Calculated properties

Calculations on Fe₂CoNi₂ (space group R3̄m) (-1.5% isotropic strain within the (0001) plane) with MACE-MPA-0 (machine-learned potential) yield a strain energy Es of 6.225 meV per atom and an average in-plane stress (tensile positive) of -6.050 GPa.
Calculations on HfTiN₂ (space group C2/m) (+4.5% isotropic strain within the (100) plane) with MACE-MPA-0 (machine-learned potential) yield a mean atomic volume of 11.3 Å³ per atom.
With PBEsol+U, we obtain for CsLiCoF₄ (space group P4/mmm) a maximum local spin moment of 2.729 μB.
Calculations on EuPd₂Si₂ (space group I4/mmm) with PBEsol yield a formation enthalpy of -0.91 eV per atom.
With GFN1-xTB (tight binding), we obtain for ScGaAl2P4 (space group P4/mmm) (+2% biaxial strain in the (001) plane) a mean atomic volume of 17.6 Å³ per atom.
Calculations on HfNbCSi (space group R3m) with LAK (remark: doubtful: it includes the strain energy of another functional's geometry) yield a formation enthalpy of -0.51 eV per atom.
Calculations on Cs2SnGeBr3Cl3 (space group Pmmm) (+1.5% biaxial strain in the (001) plane) with PBEsol (remark: doubtful: the gap is so narrow that the bands may be crossed or inverted) yield a calculated minimum direct band gap of 0.115 eV.
Calculations on tetragonal rutile tin(IV) oxide (ε = +1.6% along [001], all other strain components zero) with optB88-vdW yield a strain energy Es of 3.231 meV per atom and an axial stress under uniaxial loading (tensile positive) of 5.013 GPa.
With HSEsol, we obtain for cesium hexachloropalladate (space group Fm3̄m) a calculated bandgap energy of 2.58 eV.
Calculations on Ti₃LaB (space group Pm3̄m) with MACE-MPA-0 (machine-learned potential) yield a speed of sound (longitudinal, polycrystalline) of 4.026 km s⁻¹, a polycrystalline transverse sound velocity of 1.789 km s⁻¹ and a ΘD (elastic) of 225.7 K.
With PBE, we obtain for TaSbSe₅ (space group I4mm) a density ρ of 3.523 g/cc, a mean nearest-neighbour (NN) spacing of 2.510 angstrom, an a-axis lattice constant of 6.609 angstrom, a lattice constant c of 15.05 angstrom and an average distance from the Se site to its 2 nearest neighbors of 2.663 angstrom.
With PET-OMat-S (machine-learned potential), we obtain for ZrSiC₂ (space group P3m1) (P3m1-ordered, unlike-pair fraction 12%) a ΔE vs. P63mc order of -110.5 meV per atom.